Computed values

ordered BiI0.5Cl0.5 [No. 12] by hybrid DFT (HSE06) => calculated energy gap 1.2 eV